Simulation summary

[ωB97M-V/SMD//B3LYP-D4] the aqueous cleavage of the Sc-N bond of ScF2(H2O)-NHSc(OH)2(H2O) (a cluster model of ScN) by OH⁻, 3 further explicit waters, etchant at 1 mol/L, hydrolysis (remark: this method missed its lab check; includes the metal's uptake of water; the metal may hold too few waters; forms with a further bridge, which can be much lower, were left out): relative electronic energy of the pre-reactive complex (separated reactants set to zero) = -193.9 kJ mol⁻¹, electronic energy of the transition state relative to the separated reactants (Sc-N breaks and H transfer) = -139.9 kJ/mol, ΔE_elec of the product complex vs. separated reactants = -244.7 kJ mol⁻¹
[HSE06 on r2SCAN geometries] amorphous ternary oxide containing indium and zinc in a mole ratio of 1 to 3, Zn atom (bonded to 4 O; 3.27 Å from the defect) at an O vacancy with one H 4.1 Å away (charge -1; as H on metal; the missing O was bonded to 1 In and 3 Zn; the metals nearest to the vacant site are In at 1.4 Å, Zn at 1.8 Å, Zn at 2.1 Å, Zn at 2.7 Å and Zn at 3.3 Å) (remark: such values missed their lab check; a learned potential made the glass; it may ionize in a larger cell; metals trap two of the electrons, and in HSE06 such forms are almost never as stable as charge +1): nuclear quadrupole coupling constant C_Q of ⁶⁷Zn = 20.1 MHz
[r2SCAN on r2SCAN+rVV10 geometries] adsorbate-free W(110), Ti atom (in Cl2Ti; bonded to 2 Cl, and to 4 W of the surface) of the adsorbed product of the step TiCl3* → TiCl2* + Cl* (earlier: TiCl4 dissociates at its bond to Cl), coverage 0.88 per nm² (remark: the product may have lower forms): Bader charge on Ti in the ground state = 1.26 e, Bader atomic charge q(Ti) in the core-hole final state, hole charge counted = 0.89 e, extra electrons in the adsorbate's Bader volumes with the core hole relative to the ground state (overestimate of charge transfer) = 1.31
[PBEsol (partly with r2SCAN force constants) + T-matrix and Boltzmann transport] c-Si, substitutional Se (SeSi), neutral (remark: the same calculation in r2SCAN missed its lab check; rough, as its electronic state depends on the k-points; the force constants are rough; sensitive to a small gap between the defect's levels): critical defect concentration for a 10% drop in κ_L at 300 K = 3.5e+18 per cm³, critical defect concentration for a 50% drop in κ_L at 300 K = 7.1e+19 per cm³
[ωB97M-V/SMD//B3LYP-D4 with no outer waters] aqueous conversion of [Hf(C9H6NO)(OH)(H2O)5]²⁺ (dodecahedral, singlet, ligand bound by 1 phenolic O and 1 ring N) to [Hf(C9H7NO)(OH)2(H2O)3]²⁺ (octahedral, singlet, ligand bound by 1 phenolic O, protonated at ring N), balanced by liquid water; ligand, in any protonation state: 8-hydroxyquinolinate (remark: not checked against measurements): standard Gibbs energy change (ΔG°, 25 °C) = -0.5 kJ mol⁻¹
[one-shot HSE06 on r2SCAN+rVV10 orbitals and geometries] unsupported (001) nanosheet comprising 6 cationic layers of t-ZrO2 (P42/nmc), indexed on a 3.6 × 3.6 × 5.2 Å cell, with 2 × (O replaced by NH) on each face per 26 Å² cell (remark: not checked against measurements; the bare film is only metastable): formation energy per NH replacing one O of the pristine slab, using NH3 and producing H2O (negative if favorable) = 1.080 eV
[ωB97M-V//ωB97X-D3(BJ)] gas-phase dissociative ionization e⁻ + ZnMe(SMe) → ZnMe + SMe⁺ (rearranged) + 2 e⁻ (remark: not checked against measurements): reaction threshold energy from thermochemistry at 0 K = 11.25 eV
[RPBE//rev-vdW-DF2] the reaction Ni(cyclo[CCHCHCHCH])(CH2CHCH2)* → Ni(CH2CHCH2)* + cyclo[CCHCHCHCH]* on Ni/Si-terminated NiSi(010) (axes b < a < c) (remark: an adsorbate's ring lies on the surface, and has nearly left its metal): forward activation barrier from the adsorbed reactant = 0.38 eV
[DFT (PBEsol)] a 6-atom Zn cluster on θ-TaN(0001), with a full layer of NH in the places of the next N, unreacted with the surface (remark: the same calculation in r2SCAN+rVV10 missed its lab check; an idealized termination): ΔE(upright or heaped − flat-lying) = -1.36 eV
[transition-state theory with Eckart tunneling on PBE0-D3(BJ)//ωB97X-D3(BJ)] gas-phase ligand exchange between Pt(CH2CHCH2)2 and SiCl(CH3)3 to form Pt(CH2CHCH2)Cl and Si(CH2CHCH2)(CH3)3 (remark: not checked against measurements; part of the path wasn't followed, so the barrier may be higher): base-10 logarithm of the limiting high-pressure rate constant k_∞ in cm³ molecule⁻¹ s⁻¹ at 100 °C = -32.0, base-10 logarithm of the limiting high-pressure rate constant k_∞ in cm³ molecule⁻¹ s⁻¹ at 200 °C = -28.5, base-10 logarithm of the limiting high-pressure rate constant k_∞ in cm³ molecule⁻¹ s⁻¹ at 300 °C = -26.2, base-10 logarithm of the limiting high-pressure rate constant k_∞ in cm³ molecule⁻¹ s⁻¹ at 400 °C = -24.6
[r2SCAN meta-GGA] Ga2O3 (amorphous), O atom (neighbours Ga at 1.81 Å (which has 4 O), Ga at 1.87 Å (5 O), Ga at 2.01 Å (5 O); 2.74 Å from the defect) at an O vacancy with one H 2.1 Å away (charge 0; as H on metal; the missing O was bonded to 2 Ga; the metals nearest to the vacant site are Ga at 1.2 Å, Ga at 2.2 Å, Ga at 3.2 Å, Ga at 3.5 Å and Ga at 3.5 Å) (remark: not checked against measurements; a learned potential made the glass; this form is never the stable one in HSE06): one-third of the trace of the ¹⁷O hyperfine tensor = -32.3 MHz, smallest-magnitude ¹⁷O A-tensor principal component = -26.0 MHz, oxygen-17 principal hyperfine parameter A of intermediate magnitude = -26.6 MHz, principal ¹⁷O hyperfine coupling constant of largest magnitude = -44.3 MHz
[RPBE//rev-vdW-DF2] *CH2OH decomposition to *CH2 + *OH over the Si-terminated (021) facet of ZrSi2 (lattice constants c < a < b) (remark: not checked against measurements): reaction energy at infinite separation of the adsorbed species = -1.19 eV